Computed values

At the r2SCAN+U level, Y₂CrVO₈ (F222, orthorhombic) shows a G-modulus of 51.4 GPa, a Young's modulus E of 137 GPa, a Poisson ratio of 0.33, a crystallographic density D_x of 4.27 g/cm^3, a bulk modulus of elasticity of 135 GPa and an A^U of 2.3. According to r2SCAN, MgIrPt₂ (Cmmm, orthorhombic) has a DOS at the Fermi level of 0.67 per eV per atom.